Calculated properties

Crystal, Space group, Theory, Heat of formation [eV per atom]
BaSr3Pd, I4mm, AM05, -0.24